Computed values

Within DFT-HSE06, Hf2TiO6 in P4_2/mnm is found to have a calculated energy gap of 4.35 eV.
Within HISS, SrHf14Si9 in P1 (distant dopant pair) is found to have a near-Fermi-level density of states (DOS, window half-width ≈ 0.4 eV) of 0.381 states/eV per atom.
Within DFT-PBEsol, Zn substituting for Ir in B2 IrAl in Pm-3m (1 in 16) is found to have a substitution energy E_sub of 1.84 eV.
Nb4V3MoCr16 in P-43m was studied in PET-OMat-S (machine-learned potential), where its ΔH_f equals 0.02 eV atom⁻¹.
Fe7Co in Fmmm was studied in PET-OMat-S (machine-learned potential), where its V/N equals 10.7 Å^3/atom.
Within DFT-PBEsol, the (11-20) surface of YSc2N in R-3m (9.7 Å film) is found to have a work function of 3.11 eV.
The (100) facet of RbCrI3 in C2/m (6.8 Å thick) was studied in DFT-HSE06, where its magnetic moment per atom equals 0.80 Bohr magnetons per atom.
FeRu3Zn12 in Amm2 was studied in HSE12s, where its near-Fermi-level density of states (DOS, window half-width ≈ 0.4 eV) equals 0.196 states/eV per atom, its spin polarization around the Fermi energy equals 16.64 % and its highest spin magnetic moment among all atomic sites equals 3.034 Bohr magnetons.
The (010) facet of InGaBP3 in Cm (9.1 Å thick) was studied in MS1 (remark: doubtful: it includes the strain energy of another functional's geometry), where its surface energy γ equals 0.58 J/m².
ScPdP in P-62m was studied in DFT-PBEsol, where its K_0 equals 152 GPa.
The (11-20) surface of InAu2Sb in P-6m2 (8.6 Å film) was studied in DFT-PBEsol, where its work function equals 4.52 eV.
Within DFT-PBEsol, LaPtBN in P4/nmm is found to have a ΔH_f of -1.19 eV atom⁻¹.
Within DFT-r2SCAN, a sheet of NaSnBr3 is found to have an electron affinity of 3.83 eV.
Ti5In2Sn in I4/mmm was studied in DFT-PBEsol, where its ΔH_f equals -0.29 eV atom⁻¹.
Within Stillinger-Weber (force field), Cd5ZnS4Se2 in Pmm2 is found to have a K_0 of 62 GPa.
Within r2SCAN+rVV10, Fe at the Mn position (FeMn) in YCuMnTe3 in Cmcm (substitution level 1/6) is found to have a unit-cell parameter a of 4.131 angstrom, a b of 14.47 angstrom, a c lattice constant of 11.31 angstrom, an average distance from the dopant site to its 9 nearest neighbors of 2.861 angstrom and a relative change in volume per atom of -0.280 %.
Cs2HfBrCl4I in I4mm was studied in DFT-PBEsol, where its harmonic mean of the directional hole effective masses equals 0.942 mₑ, its shear modulus (VRH average) equals 6.04 GPa, its VRH Young's modulus equals 15.25 GPa, its elastic stiffness coefficient c11 equals 20.74 GPa, its elastic stiffness coefficient c12 equals 5.62 GPa and its elastic stiffness coefficient c13 equals 7.41 GPa.
Within DFT-HSE06, Zr8Rh in I4/mmm is found to have a V/N of 21.5 Å^3/atom.
K at the Na position (KNa) in NaLiZnO2 in P3m1 (substitution level 1/9) was studied in r2SCAN+D3(BJ)-ATM, where its calculated largest spacing between adjacent energy levels near the Fermi level equals 2.340 eV and its calculated HOMO-LUMO gap equals 2.340 eV.
A neutral Nb antisite on the Sb site (NbSb) in GeNb2SiSb2 in P-4m2 (24-atom simulation cell, with respect to the elemental phases) was studied in DFT-HSE06 (remark: doubtful: it includes the strain energy of another functional's geometry), where its defect formation enthalpy ΔH_f equals 2.60 eV.
Zn5Cd3Te8 in P1 was studied in bond-order (force field), where its shear modulus (VRH average) equals 7.23 GPa, its VRH Young's modulus equals 20.16 GPa, its maximum zone-centre phonon frequency ω_max of the modelled cell equals 257.4 cm-1, its excess enthalpy over a mechanical mixture of I4/m ZnTe and I4/m CdTe equals 23.34 meV per atom, its Poisson's ratio from the Hill-averaged bulk and shear moduli equals 0.393 and its polycrystalline longitudinal elastic wave velocity v_l equals 2.952 km s⁻¹.
Within DFT-r2SCAN, Pd substituting for Zn in Y5Zn2Bi in I4/mcm (1 in 8) is found to have a substitution energy E_sub of -1.06 eV.
Within DFT-r2SCAN, the (110) facet of Mg3RhCu2 in P4/mmm (11.1 Å thick) is found to have a work function of 4.13 eV.
Fe5Ga2Al in I4/mmm was studied in MS-PBEl (remark: doubtful: it includes the strain energy of another functional's geometry), where its ΔH_f equals -0.12 eV atom⁻¹.